Within vdW-DF2, Ni2GeO4 in Fd-3m (+3% uniaxial strain along [110], other dimensions held) is found to have a maximum local spin moment of 1.573 Bohr magnetons, a strain energy of 7.126 meV per atom and a uniaxial stress σ (positive in tension) of 7.175 GPa. Measurements on unstrained Ni2GeO4 (cubic, Fd-3m) find an ordered moment of 2.2 μB (for Ni, 4.2 K).
Within HSE06, Y<sub>5</sub>Mo<sub>2</sub>O<sub>12</sub> in No. 12 (+1.5% uniaxial strain along [100]) is found to have a maximum local spin moment of 0.345 Bohr magnetons.
Within HSE06, LiFeI<sub>4</sub> in No. 10 (spins alternating (001) planes) (remark: doubtful: a label or description may not fit the structure that was computed) is found to have a maximum local spin moment of 3.893 Bohr magnetons.
Within r2SCAN, Sr<sub>2</sub>RuAlO<sub>6</sub> in No. 225 (remark: not the ground state) is found to have a maximum local spin moment of 1.963 Bohr magnetons.
Within HSE12s, Co<sub>7</sub>CuN<sub>2</sub> in No. 123 is found to have a maximum local spin moment of 1.889 Bohr magnetons.
Within LDA, RhSeSO<sub>8</sub> in No. 8 (at 4 GPa) is found to have a maximum local spin moment of 0.514 Bohr magnetons.
LiCuCl<sub>3</sub> in No. 36 was studied in HSE06+D3(BJ), where its maximum local spin moment equals 0.654 Bohr magnetons.
Within HSE12s, Cs<sub>2</sub>MoF<sub>6</sub> in No. 164 is found to have a maximum local spin moment of 1.741 Bohr magnetons.
Within HSE06+D3(BJ), C<sub>6</sub>H<sub>8</sub>Cl<sub>6</sub>Cu<sub>2</sub>N<sub>4</sub> in No. 2 (-2.4% biaxial strain in the (001) plane) (remark: not the ground state) is found to have a maximum local spin moment of 0.639 Bohr magnetons.
Within HSE06, MgMnSe2 in P4/mmm (at 2.5 GPa) (remark: not the ground state) is found to have a maximum local spin moment of 4.658 Bohr magnetons.
γ-MnS (spins parallel) was studied in HSE12s, where its maximum local spin moment equals 4.577 Bohr magnetons. Experimentally, MnS (wurtzite, P63mc) has an ordered moment of 5 μB (for Mn).
SrRuFeO<sub>6</sub> in No. 163 (-4.5% biaxial strain in the (0001) plane, other dimensions held) was studied in HSE06 (remark: doubtful: two programs disagree under PBEsol), where its maximum local spin moment equals 2.594 Bohr magnetons and its strain energy equals 59.76 meV per atom.